DFT results

rev-vdW-DF2 run on RhCl(CO)₂ adsorbed on the Rh(111) surface precovered with 9.9 × 10^14 Si atoms/cm², supercell area of 1.01 nm² (remark: a pose with a barely broken bond is lower; an adsorbed state may be short-lived; it may split as it lands) finished: max. Rh-C bond length (adsorbate) = 2.00 angstrom, max. C-O bond length (adsorbate) = 1.39 angstrom, rhodium–chlorine bond length in the adsorbate = 2.73 angstrom